We ran r2SCAN on the (010) facet of AgHg2InS4 (Cm, #8) (10.3 Å thin film) and found that its surface energy is 0.3 J/m^2.
When MgGa2Al2 (I4/mmm) is calculated with PBEsol (remark: without LO-TO splitting), the highest-frequency Γ mode without LO–TO splitting is 303 cm⁻¹.
When Ag4CuNiAl2Te8 (C2, #5) is calculated with PBEsol, the near-Fermi-level density of states (DOS, window half-width ≈ 0.4 eV) is 0.585 states/eV per atom and the alloy formation enthalpy from the I-4 parent compounds Ag2CuAlTe4 and Ag2NiAlTe4 is -0.917 meV/atom.
We ran r2SCAN on MoPd3Rh5 (Imm2, #44) and found that its average volume per atom is 14 Å3/atom.
When Al substituting for Pt (site 5 of 5) in TaPt14Cu (P4/mmm) (3.57% Al) is calculated with HSE12, the near-Fermi-level density of states (DOS, window half-width ≈ 0.4 eV) is 0.555 states/eV per atom.
We ran vdW-DF-C09 on ordered Mo0.75W0.25O3 (Cm, #8) (remark: doubtful) and found that its effective mass of electrons is 0.87 m0.
When a film with its surfaces parallel to the (100) planes of AgCu7 (roughly 7 Å in thickness, outermost Ag sites occupied by Ti) is calculated with HSE06, the theoretical band gap is 0.0 eV.
When the (10-10) surface of ZrTa2 (P63/mmc) (9.6 Å film) is calculated with r2SCAN, the average nearest-neighbor distance is 2.843 Å, the film thickness measured between the outermost atomic centers is 7.921 Å and the shortest nearest-neighbor distance is 2.597 Å.